Compound	Symmetry	Case	Functional	Result
rhombohedral AlBiLaScO6	R3, no. 146	-	CHGNet 0.3.0 (machine-learned potential)	average volume per atom 12.4 Å³/atom
Li3Ge	Fm-3m	-	DFT-PBEsol	electronic density of states near the Fermi level (within about 0.2 eV) 0.323 states/eV per atom; mean carrier speed at the Fermi energy 7.674 10⁵ m/s; G_H 25.43 GPa; VRH-averaged elastic modulus E 61.31 GPa; c11 48.26 GPa; c12 27.91 GPa
trigonal NiPt4Si5	P3m1, no. 156	-	DFT-PBE	computed electronic band gap 0.00 eV
cubic ZrV	Pm-3m, no. 221	under uniaxial strain of -1.2% in the [001] direction	PBE+rVV10L	average volume per atom 18.8 Å³/atom
cubic SnPbSr2O6	Fm-3m, no. 225	-	DFT-r2SCAN	E_form -2.15 eV atom⁻¹
RuRhCo8	P3m1	-1% uniaxial strain along [11-20]	DFT-PBE	electronic density of states near the Fermi level (within about 0.2 eV) 1.030 states/eV per atom; degree of spin polarisation around E_F -37.01 %; highest spin moment of any atom 1.736 Bohr magnetons; E(ε) − E(0) 1.209 meV atom⁻¹; stress along the uniaxial loading direction (positive for tension) -3.132 GPa
K2TaNbO6	P4mm	-2% biaxial strain in the (001) plane	vdW-DF-C09	average volume per atom 12.5 Å³/atom
monoclinic WNbGeSi3	Cm, no. 8	under an applied pressure of 4 GPa	DFT-r2SCAN	longest Nb–X distance (X = first-shell neighbor) 2.703 Å; ΔV/V -1.950 %